DFT results

At the GFN1-xTB (tight binding) level, AlB7As8 in P-6m2 shows a cell volume per atom of 17.3 Å³/atom.